First-principles data

compound & space group & system & method & result \\
\hline
CaCs2Se2 & No. 72 & - & derived from HSE06, and from the study of doping limits (r2SCAN+rVV10, against HSE06's band edges) & span between the two doping limits 3.28 eV \\
Co3Ni & No. 194 & (10-10) facet & r2SCAN & work function 4.76 eV \\
LaNi4O12Sb3 & No. 1 & - & r2SCAN & bulk modulus 125 GPa \\
Rh3BSb & P63/mmc & (10-12) surface & r2SCAN & surface energy 1.68 J/m2 \\